Simulation summary

With optB86b-vdW, we obtain for ZnAl₅ (P6̄m2, hexagonal) an electronic density of states near the Fermi level (within about 0.2 eV) of 0.370 states/eV per atom.
With DFT (LDA), we obtain for TiScMg (P4/nmm, tetragonal) an electronic density of states near the Fermi level (within about 0.2 eV) of 1.279 states/eV per atom.
With DFT-PBEsol, we obtain for VFeO3 (R3) an electronic density of states near the Fermi level (within about 0.2 eV) of 0.862 states/eV per atom, an electron spin polarization in an energy window around E_F of 8.96 %, a G_Hill of 56.10 GPa, a Young's modulus E in the Hill approximation of 152.2 GPa, a maximum spin magnetic moment on a single atom of 3.089 μB and a Poisson's ratio from the Hill-averaged bulk and shear moduli of 0.357.
With hybrid DFT (HSE06), we obtain for PdNi2Ga (P4/mmm) (remark: doubtful: it relaxed to a cell whose proportions differ from the given one's by over 8%) an electronic density of states near the Fermi level (within about 0.2 eV) of 0.244 states/eV per atom, an electron spin polarization in an energy window around E_F of 7.64 % and a maximum spin magnetic moment on a single atom of 0.791 μB.
Calculations on Ir₃V₂ (I4/mmm, tetragonal) with DFT (r2SCAN) yield an electronic density of states near the Fermi level (within about 0.2 eV) of 1.387 states/eV per atom.
Calculations on ordered Sn₀.₅Ge₀.₅ (R3̄m, rhombohedral) with MS0 yield an electronic density of states near the Fermi level (within about 0.2 eV) of 0.152 states/eV per atom and a ⟨v_F⟩ of 5.219 10⁵ m/s.
Calculations on hexagonal SnTi₃ with HSE12s yield an electronic density of states near the Fermi level (within about 0.2 eV) of 0.844 states/eV per atom.
Calculations on InZr₄C₂Se (P6̄m2, hexagonal) with DFT (LDA) yield an electronic density of states near the Fermi level (within about 0.2 eV) of 0.221 states/eV per atom.
With r²SCAN+SOC, we obtain for SnGe₂ (P3̄m1, trigonal) (-1% equibiaxial strain in (0001)) an electronic density of states near the Fermi level (within about 0.2 eV) of 0.028 states/eV per atom, an E(ε) − E(0) of 2.376 meV/atom and an avg. in-plane stress (+ = tension) of -1.437 GPa.
With HISS, we obtain for Ga₃Ru₂ (I4/mmm, tetragonal) (+1.5% axial strain along [100] at fixed cross-section) an electronic density of states near the Fermi level (within about 0.2 eV) of 0.235 states/eV per atom, an E(ε) − E(0) of 3.217 meV/atom and a longitudinal stress in uniaxial tension (+) or compression (−) of 5.027 GPa.
With DFT (r2SCAN), we obtain for ordered CsNi₂Se₁.₅S₀.₅ (Amm2, orthorhombic) an electronic density of states near the Fermi level (within about 0.2 eV) of 0.993 states/eV per atom, a G_Hill of 16.55 GPa, a Young's modulus E in the Hill approximation of 43.80 GPa, a Poisson's ratio from the Hill-averaged bulk and shear moduli of 0.323, a longitudinal sound velocity v_l (polycrystalline) of 3.325 km s⁻¹ and a polycrystalline shear wave velocity of 1.700 km s⁻¹.
Calculations on CuRuHfSi₂ (I4̄m2, tetragonal) ((001) plane strained biaxially by +2.25%, remaining dimensions unchanged) with optB86b-vdW yield an electronic density of states near the Fermi level (within about 0.2 eV) of 0.669 states/eV per atom.
With DFT (LDA), we obtain for NbS₂ (R3̄m, rhombohedral) (at p = 1.5 GPa) an electronic density of states near the Fermi level (within about 0.2 eV) of 0.530 states/eV per atom and a ⟨v_F⟩ of 4.876 10⁵ m/s.
Calculations on CuAuZr₄ (Cmmm, orthorhombic) with r²SCAN+rVV10 yield an electronic density of states near the Fermi level (within about 0.2 eV) of 0.566 states/eV per atom.
With DFT (r2SCAN), we obtain for MnTa₃ (Cmmm, orthorhombic) (at the lattice parameters of W₃Mn) an electronic density of states near the Fermi level (within about 0.2 eV) of 0.771 states/eV per atom and a ⟨v_F⟩ of 4.757 10⁵ m/s.
With hybrid DFT (HSE06), we obtain for Cu₃PTe₄ (P4̄3m, cubic) an electronic density of states near the Fermi level (within about 0.2 eV) of 0.169 states/eV per atom, a G_Hill of 22.34 GPa, a Young's modulus E in the Hill approximation of 59.10 GPa, a second-order elastic constant C11 of 74.82 GPa, a second-order elastic constant C12 of 45.81 GPa and a second-order elastic constant C44 of 29.85 GPa.